HISS run on CSiTi3 (Cmcm), Ti-site Zr (ZrTi) (14-fold site), substitution level 1/18 finished: average DOS within approximately ±0.4 eV of the Fermi level = 0.420 states/eV per atom